{"compound": "β-Si3N4", "space_group": "P63/m", "system": "Si on N's site next to a vacancy of N, on the N site with 3 Si neighbours at a mean 1.74 Å and the N site with 3 Si neighbours at a mean 1.74 Å, net spin 0 μB at charge 0 and 1 μB at charge -1, in a metastable form at charge 0", "method": "HISS", "remark": "one charge is never the lowest (negative U); such values missed their lab check", "relaxation energy (charge 0, from the geometry of charge -1) [eV]": 0.80, "Huang Rhys factor (charge 0, from the geometry of charge -1)": 19, "effective phonon energy (charge 0, along the 0/-1 configuration coordinate) [meV]": 34, "relaxation energy (charge -1, from the geometry of charge 0) [eV]": 0.80, "Huang Rhys factor (charge -1, from the geometry of charge 0)": 20, "effective phonon energy (charge -1, along the 0/-1 configuration coordinate) [meV]": 32}
{"compound": "baddeleyite-type HfO2", "system": "lithium atom occupying a hafnium lattice site (Li_Hf), total spin moment of 1 μB in the -2 charge state and 0 μB in the -3 charge state", "method": "r²SCAN", "remark": "one charge is never the lowest (negative U); from an extrapolated curve; such values missed their lab check", "relaxation energy (charge -2, from the geometry of charge -3) [eV]": 0.76, "Huang Rhys factor (charge -2, from the geometry of charge -3)": 21}